Computed values

| crystal | space group | case | method | isotropic ¹⁷O HFCC [MHz] | anisotropic ¹⁷O hyperfine coupling constant b (A∥ = a + 2b) [MHz] | ¹⁷O C$_{Q}$ [MHz] | spin density integrated over the atom's Voronoi cell [electrons] |
|---|---|---|---|---|---|---|---|
| monoclinic HfO$_{2}$ | P2$_{1}$/c, No. 14 | complex formed by a tungsten substitutional on hafnium and a scandium substitutional on hafnium (WHf–ScHf), charge +2, spin 1/2, about C1 symmetry, nucleus: O with 3 Hf at 2.03 to 2.16 Å, 2.75 Å from the atom with the most spin | DD-PBE0 on HSE06 geometries | -8.92 | -10.8 | -1.34 | 0.062 |